Calculated properties

## TaNb3 (Fm-3m)
DFT (PBEsol) results
bulk modulus B0: 190 GPa

## Cu4ICl3 (P-43m)
DFT (PBE) results
bulk modulus B0: 45 GPa